Calculated properties

formula  space group  case  functional  remark  result
orthorhombic sulfurous anhydride  Aea2, no. 41  under 6 GPa pressure  rev-vdW-DF2  -  electron band mass 1.53 mₑ
monoclinic C12H6Se6  C2/c, no. 15  -  rVV10  -  electron band mass 2.24 mₑ
tetragonal Ca3Mn2O7  I4/mmm, no. 139  -  HSE06  not the ground state  maximum local spin moment 2.635 μB
tetragonal IrPtNi3Al5  P4mm, no. 99  -1.2% (001) biaxial strain  SevenNet-l3i5 (machine-learned potential)  -  volume 12.9 Å3/atom